- wurtzite aluminum nitride in P6$_{3}$mc, diffusion of the Ga$_\text{Al}$-V$_\text{Al}$ complex, path: the lowest for long-range travel within one plane, charge -3: DFT (r2SCAN) (remark: not checked against measurements) E$_{m}$ 2.21 eV
- ZrSi$_{2}$ (zirconium disilicide) in Cmcm, Si–vacancy pair on the Zr sublattice: DFT (r2SCAN) (remark: this method missed its lab check on diffusion in compounds; a lower path may exist) energy barrier for migration in the a direction, E$_{m}$ 2.86 eV, Q$_{a}$ (E$_{f}$ + E$_{m}$), stoichiometric crystal at 300 °C 5.65 eV, E$_{m}$ (∥ a) from the lowest metastable minimum on the path 2.78 eV, migration energy E$_{m}$ (∥ b) 4.91 eV, E$_{f}$ + E$_{m}$ for diffusion along [010], stoichiometric crystal at 300 °C 7.71 eV, E$_{m}$ (∥ b) from the lowest metastable minimum on the path 4.84 eV
- the Y vacancy on Si/Y-terminated CrB-type YSi(001), ideal cut: RPBE (remark: the same calculation in r2SCAN missed its lab check on pure metals' adatoms; a lower path may exist; this ideal face wouldn't be stable in equilibrium) diffusion barrier E$_{m}$ perpendicular to [100] 2.61 eV, Q$_{⊥}$ (E$_{f}$ + E$_{m}$) for diffusion perpendicular to [100], stoichiometric crystal at 300 °C 3.54 eV
- TiSi$_{2}$ (titanium disilicide) in Fddd, zinc diffusing interstitially, axes a < b < c: DFT (r2SCAN) (remark: not checked against measurements) migration energy along [110] 0.54 eV, migration barrier in all three dimensions 0.91 eV, solution energy at the highest saddle point, relative to bulk Zn 3.24 eV
- α-titanium in P6$_{3}$/mmc, diffusion of the Ru$_\text{Ti}$-V$_\text{Ti}$ complex, path: the lowest for long-range travel: RPBE E$_{m}$ 0.64 eV
- rutile stannic oxide, fluorine diffusing interstitially, path: the lowest for long-range travel along one line, charge +1: hybrid DFT (HSE06) (remark: not checked against measurements) E$_{m}$ 1.92 eV
- NiSi in Pnma, W migration by the interstitial mechanism, axes b < a < c: PBEsol on r2SCAN geometries (remark: not checked against measurements) migration energy along [010] 2.98 eV, E$_{m}$ in the (001) plane 3.13 eV, upper bound on the 3D migration barrier 3.34 eV, solution energy at the highest saddle point, relative to bulk W 5.70 eV, true interstitial energy above the ground-state configuration on a host lattice site 2.25 eV, diffusion barrier between interstitial sites, excluding paths that rest on a host atom's site 1.18 eV
- AlIr in Pm$\bar{3}$m, Ir–vacancy pair on the Al sublattice: DFT (r2SCAN) (remark: this method missed its lab check on diffusion in compounds) E$_{m}$ 1.74 eV
- Pt2Si in I4/mmm, interstitial Si: DFT-PBEsol (remark: the same calculation in r2SCAN missed its lab check on diffusion in compounds) E$_{m}$ in the basal plane 1.27 eV, activation energy for diffusion in the basal plane (formation + migration), stoichiometric crystal at 300 °C 4.00 eV
- diffusion of the Sc self-interstitial along the coincidence interface of Al3Sc(111) with Ti-terminated TiN(111), matched at 1:4 surface cells, rotated by 0°, TiN strained by -3.4% and -3.4%: RPBE (remark: the same calculation in r2SCAN missed its lab check; an idealized interface; a path might leave an antisite behind; may depend on the cell's width) migration barrier along [10$\bar{1}$] 0.91 eV, migration barrier along [$\bar{1}$2$\bar{1}$] 0.91 eV
- Nb$_{2}$N (diniobium nitride) in P$\bar{3}$1m, cobalt diffusion by exchange with a vacancy, on Nb's site, paired with a vacancy of Nb: optB86b-vdW on r2SCAN geometries (remark: not checked against measurements; a lower path may be missing; activation energies built on it missed their lab check) E$_{m}$ in the (001) plane 2.72 eV, upper bound on the 3D migration barrier 3.07 eV, energy of the highest solute–vacancy exchange transition state above the lowest-energy solute–vacancy pair 1.97 eV
- TaC (tantalum monocarbide) in Fm$\bar{3}$m, zinc diffusing interstitially: DFT (r2SCAN) (remark: not checked against measurements) migration barrier in all three dimensions 2.23 eV, solution energy at the highest saddle point, relative to bulk Zn 10.32 eV
- the V adatom on Al-terminated D022 Al3V(101), ideal cut, lowest-energy termination: RPBE (remark: the same calculation in r2SCAN missed its lab check on pure metals' adatoms; its lowest form is V on Al's site plus Al adatom; a lower path may exist; uses lower magnetic states in which it wasn't relaxed; this ideal face wouldn't be stable in equilibrium) diffusion barrier E$_{m}$ perpendicular to [010] 2.21 eV, Q$_{⊥}$ (E$_{f}$ + E$_{m}$) for diffusion perpendicular to [010], stoichiometric crystal at 300 °C 2.45 eV, saddle-point energy for hopping across [010], referenced to the unreconstructed defect 1.68 eV
- Ru_ad on hcp Ru(0001), ideal cut: RPBE (remark: the same calculation in r2SCAN missed its lab check) activation energy for migration 0.59 eV, activation energy of diffusion, formation plus migration 1.78 eV
- adsorbed atomic Ta on Al-terminated Al$_{3}$Ta(101) (D0_22 structure), ideal cut, lowest-energy termination: DFT (r2SCAN) (remark: this method missed its lab check on pure metals' adatoms; its lowest form is Ta on Al's site plus Al adatom; a lower path may exist; this ideal face wouldn't be stable in equilibrium) migration barrier along [010] 1.59 eV, sum of formation and migration energies for diffusion along [010], stoichiometric composition at 300 °C 1.77 eV, relative saddle energy (path ∥ [010], unreconstructed defect taken as zero) 0.64 eV, diffusion barrier E$_{m}$ perpendicular to [010] 2.42 eV, Q$_{⊥}$ (E$_{f}$ + E$_{m}$) for diffusion perpendicular to [010], stoichiometric crystal at 300 °C 2.60 eV, saddle-point energy for hopping across [010], referenced to the unreconstructed defect 1.47 eV
- diffusion of the Cu vacancy along the metastable form of the coincidence interface of Al-terminated θ-CuAl2(001) with N-terminated WC-type TaN(0001), matched at 3:15 surface cells, rotated by 15°, TaN strained by 0.1% and -3.7%: DFT-PBEsol (remark: the same calculation in r2SCAN missed its lab check; an idealized interface; the clean interface may be only metastable; a lower structure may exist) migration barrier along [010] 1.07 eV, migration barrier along [$\bar{1}$00] 1.07 eV, lowest activation energy for migration along the boundary minus that in the bulk 0.29 eV, migration barrier in the easiest direction minus the bulk's, plus the segregation energy -0.60 eV
- Al$_{3}$Sc (scandium trialuminide) in Pm$\bar{3}$m, lithium diffusion by exchange with a vacancy, on Al's site, paired with a vacancy of Al: optB86b-vdW on r2SCAN geometries (remark: not checked against measurements; activation energies built on it missed their lab check) migration barrier in all three dimensions 0.98 eV, energy of the highest solute–vacancy exchange transition state above the lowest-energy solute–vacancy pair 0.68 eV
- AlZr in Cmcm, aluminum self-interstitial: DFT-PBEsol (remark: the same calculation in r2SCAN missed its lab check on diffusion in compounds) energy barrier for migration in the a direction, E$_{m}$ 0.39 eV, Q$_{a}$ (E$_{f}$ + E$_{m}$), stoichiometric crystal at 300 °C 2.90 eV, migration energy E$_{m}$ (∥ b) 1.53 eV, E$_{f}$ + E$_{m}$ for diffusion along [010], stoichiometric crystal at 300 °C 4.04 eV, migration energy E$_{m}$ (∥ c) 1.21 eV, activation energy for diffusion along c (formation + migration), stoichiometric crystal at 300 °C 3.72 eV
- atomic Ti adsorbed on the Si/Ti-terminated (010) facet of TiSi (structure type FeB), ideal cut: DFT-PBEsol (remark: the same calculation in r2SCAN missed its lab check on pure metals' adatoms; its lowest form is Ti on Si's site plus Si adatom; uses lower magnetic states in which it wasn't relaxed; this ideal face wouldn't be stable in equilibrium) diffusion barrier E$_{m}$ perpendicular to [001] 1.49 eV, Q$_{⊥}$ (E$_{f}$ + E$_{m}$) for diffusion perpendicular to [001], stoichiometric crystal at 300 °C 2.44 eV, saddle-point energy for hopping across [001], referenced to the unreconstructed defect 0.79 eV
- Ti$_{2}$CN in I4$_{1}$/amd, diffusion of the Al$_\text{Ti}$-V$_\text{Ti}$ complex, an ordered alloy: DFT (r2SCAN) (remark: not checked against measurements; activation energies built on it missed their lab check) migration barrier in all three dimensions 4.23 eV, energy of the highest solute–vacancy exchange transition state above the lowest-energy solute–vacancy pair 2.52 eV
- TiAl$_{3}$ (titanium trialuminide) in I4/mmm, zinc diffusion by exchange with a vacancy, on Al's site, paired with a vacancy of Al: DFT (r2SCAN) (remark: not checked against measurements; an upper bound; activation energies built on it missed their lab check) E$_{m}$ in the (001) plane 1.13 eV, upper bound on the 3D migration barrier 1.56 eV, energy of the highest solute–vacancy exchange transition state above the lowest-energy solute–vacancy pair 1.10 eV
- theta-aluminium oxide, copper diffusing interstitially, path: the lowest for long-range travel along one line, charge +1: hybrid DFT (HSE06) (remark: not checked against measurements) E$_{m}$ 0.03 eV, ΔV$_{m}$ (> 0 if the migration barrier rises under compression) -0.4 Å^3, slope of migration energy vs. tensile biaxial strain in the (001) plane 6 meV/%, strain derivative of the migration barrier for uniaxial stress along [100] (tensile strain positive) -1 meV/%
- Ni$_{3}$Si (trinickel silicide) in Pm$\bar{3}$m, V_Ni-V_Si divacancy: DFT (r2SCAN) (remark: this method missed its lab check on diffusion in compounds; uses lower magnetic states in which it wasn't relaxed) E$_{m}$ 0.85 eV, Q (formation plus migration), stoichiometric crystal at 300 °C 4.33 eV, migration barrier relative to the lowest metastable state along the path 0.74 eV
- diffusion of the interstitial C in bulk C11b WSi2: RPBE (remark: not checked against measurements) migration energy barrier 0.80 eV
- vacant Al site on the Al-terminated (111) facet of Al$_{2}$Sc in the C15 structure, ideal cut, lowest-energy termination: DFT-PBEsol (remark: the same calculation in r2SCAN missed its lab check on pure metals' adatoms) activation energy for migration 0.51 eV, total activation energy of diffusion (E$_{form}$ + E$_{mig}$), stoichiometric crystal at 300 °C 1.46 eV
- Ti$_{2}$N (dititanium nitride) in P4$_{2}$/mnm, ruthenium diffusion by exchange with a vacancy, on Ti's site, paired with a vacancy of Ti: optB86b-vdW on r2SCAN geometries (remark: not checked against measurements; activation energies built on it missed their lab check) migration barrier in all three dimensions 2.72 eV, energy of the highest solute–vacancy exchange transition state above the lowest-energy solute–vacancy pair 2.72 eV
- WC in P-6m2, Ag migration by the interstitial mechanism: PBEsol on r2SCAN geometries (remark: not checked against measurements) E$_{m}$ in the (001) plane 1.82 eV, upper bound on the 3D migration barrier 4.21 eV, solution energy at the highest saddle point, relative to bulk Ag 15.05 eV, true interstitial energy above the ground-state configuration on a host lattice site 0.38 eV, diffusion barrier between interstitial sites, excluding paths that rest on a host atom's site 4.25 eV
- Ni adatom on Si-terminated fluorite NiSi2(311), ideal cut, lowest-energy termination: DFT (r2SCAN) (remark: this method missed its lab check on pure metals' adatoms; its lowest form is Ni on Si's site plus Si adatom; a lower path may exist; a lower form of the defect may exist; this ideal face wouldn't be stable in equilibrium) migration barrier along [0$\bar{1}$1] 0.85 eV, migration barrier along [0$\bar{1}$1] relative to the lowest metastable state on the path 0.77 eV, relative saddle energy (path ∥ [0$\bar{1}$1], unreconstructed defect taken as zero) 0.76 eV, diffusion barrier E$_{m}$ perpendicular to [0$\bar{1}$1] 1.75 eV, migration barrier across [0$\bar{1}$1] relative to the lowest metastable state on the path 1.66 eV
- W (tungsten) in Im$\bar{3}$m, sodium diffusion by exchange with a vacancy, on W's site, paired with a vacancy of W: PBEsol on r2SCAN geometries (remark: not checked against measurements) migration barrier in all three dimensions 1.74 eV, energy of the highest solute–vacancy exchange transition state above the lowest-energy solute–vacancy pair 0.41 eV, impurity–vacancy binding energy (positive if attractive) 0.27 eV
- Al$_{3}$Zr(111) surface Al vacancy (L12, Al/Zr-terminated), ideal cut: RPBE (remark: the same calculation in r2SCAN missed its lab check on pure metals' adatoms) activation energy for migration 1.08 eV, total activation energy of diffusion (E$_{form}$ + E$_{mig}$), stoichiometric crystal at 300 °C 2.71 eV
- zinc-blende gallium(III) arsenide in F$\bar{4}$3m, manganese diffusing interstitially, path: the lowest for long-range travel, charge +2: DFT-PBEsol E$_{m}$ 0.67 eV
- single Al adatom on the Al-terminated (101) surface of D0_22-Al$_{3}$Hf, ideal cut, lowest-energy termination: DFT-PBEsol (remark: the same calculation in r2SCAN missed its lab check on pure metals' adatoms) migration barrier along [010] 0.25 eV, sum of formation and migration energies for diffusion along [010], stoichiometric composition at 300 °C 1.13 eV, diffusion barrier E$_{m}$ perpendicular to [010] 0.33 eV, Q$_{⊥}$ (E$_{f}$ + E$_{m}$) for diffusion perpendicular to [010], stoichiometric crystal at 300 °C 1.21 eV